DFT results

crystal; system; functional; remark; trap energy above the monoclinic HfO2 valence band, +2/+1 transition [eV]
Si on Hf's site near the interface of monoclinic HfO2(001) on amorphous SiO2; depth 1.3 Å into m-HfO2 measured from interface 1, 7 O neighbours; HISS; "one site in one model; a metastable level in HSE06; involves a charge at which the stack's own anions bond to each other; the same calculation in HSE06 missed its lab check"; 2.03